[HSE06] ZrO2 (space group P42/nmc), N on O's site (remark: this charge state isn't settled): distance from the N atom to its nearest neighbour, O (charge +1) = 1.46 Å, displacement of the N atom from the lattice site (charge +1) = 0.03 Å
[r2SCAN] tungsten oxide (WO3) (space group P21/c, monoclinic), N at an interstitial site: distance from the N atom to its nearest neighbour, O (charge +3) = 1.27 Å, distance from the N atom to its nearest neighbour, O (charge +1) = 1.20 Å, distance from the N atom to its nearest neighbour, O (charge 0) = 1.28 Å